shorted FeCAP made of (001)-oriented Pca21 Hf0.5Zr0.5O2 and W(110) electrodes, 8 cation planes thick, ordered alloy, bcc W strained to fit the film, abrupt single-domain model, polarization counted from cubic fluorite, with 1/2 O removed and 1/2 N added for each outermost cation at its top interface, polarized toward the top interface | LDA on r2SCAN+rVV10 geometries (remark: not checked against measurements; includes any change in the interface's reconstruction) | energy change from the stoichiometric interface (relative to O2 and N2 at 0 K, uncorrected) 2.01 eV per O replaced
a shorted capacitor of polar (Pca21) Hf0.5Zr0.5O2 (001) between Mo(110) electrodes, 8 cation planes thick, ordered alloy, bcc Mo strained to fit the film, abrupt single-domain model, polarization counted from cubic fluorite, with 1/2 O removed and 1/2 N added for each outermost cation at its top interface, polarized away from the top interface | LDA on r2SCAN+rVV10 geometries (remark: not checked against measurements; includes any change in the interface's reconstruction) | energy change from the stoichiometric interface (relative to O2 and N2 at 0 K, uncorrected) 2.19 eV per O replaced
a shorted capacitor of polar (Pca21) Hf0.5Zr0.5O2 (111) between Ru(0001) electrodes, 6 cation planes thick, ordered alloy, hcp Ru strained to fit the film, abrupt single-domain model, polarization counted from cubic fluorite, with 1/2 O removed and 1/2 F added for each outermost cation at its top interface, polarized toward the top interface | PBEsol with a finer k-mesh on r2SCAN+rVV10 geometries (remark: not checked against measurements; includes any change in the interface's reconstruction) | energy change from the stoichiometric interface (relative to O2 and F2 at 0 K, uncorrected) -0.11 eV per O replaced